ordered Zr2Te0.25Se0.5S0.25 in Cm, No. 8, (1,1) superlattice / optPBE-vdW / mean density of states in a window of roughly ±0.4 eV centred on EF: 0.593 states/eV per atom
InSnCu2 in P-6m2, 1 + 1 superlattice / DFT-LDA / mean density of states in a window of roughly ±0.4 eV centred on EF: 0.344 states/eV per atom
post-perovskite CaIrO3 / HSE06 hybrid DFT / mean density of states in a window of roughly ±0.4 eV centred on EF: 0.129 states/eV per atom / maximum site-projected spin moment: 0.552 μB
Nb3Ta2Mo2 in R-3m, No. 166 / GGA-PBEsol / mean density of states in a window of roughly ±0.4 eV centred on EF: 0.957 states/eV per atom
Ni2PdPtSi2 in P4mm, 1 + 1 superlattice / N12-SX / mean density of states in a window of roughly ±0.4 eV centred on EF: 0.110 states/eV per atom
Au2In3 in P-3m1, No. 164 / LDA (VWN) / mean density of states in a window of roughly ±0.4 eV centred on EF: 0.376 states/eV per atom
A15 W3Si / r2SCAN meta-GGA / mean density of states in a window of roughly ±0.4 eV centred on EF: 0.415 states/eV per atom
NbNi2 in Immm, No. 71 / WC / mean density of states in a window of roughly ±0.4 eV centred on EF: 0.756 states/eV per atom